DFT results

Ge–Si bond cleavage in Ge(SiH₃)(OH)₂-SiH₃ (a cluster model of SiGe) by OH⁻ in aqueous solution, with 6 extra explicit water molecules and 1 M etchant, via an associative route by PBE0-D3(BJ)/SMD//B3LYP-D4 (remark: this method missed its lab check) -> Gibbs energy of the reactant complex relative to the separated reactants (25 °C) -3.7 kJ/mol, Gibbs energy of the first transition state relative to the separated reactants (Ge-O forms and 2 H transfers, 25 °C) 27.3 kJ/mol, Gibbs energy of the first intermediate relative to the separated reactants (adduct, 25 °C) 21.4 kJ/mol, Gibbs energy of the second transition state relative to the separated reactants (Ge-Si breaks, 25 °C) 71.8 kJ/mol, Gibbs energy of the second intermediate relative to the separated reactants (with the bond broken and a new group on the center, 25 °C) 62.1 kJ/mol, Gibbs energy of the third transition state relative to the separated reactants (H transfer, 25 °C) 66.8 kJ/mol